Within WC, L10 GaTi is found to have a density of states within about 0.2 eV of the Fermi level of 0.727 states/eV per atom and a mean Fermi velocity of 4.108 10⁵ m/s.